Computed values

BaCaS₄Sr₂ in Cmmm, No. 65; CAM-B3LYP; theoretical band gap: 6.13 eV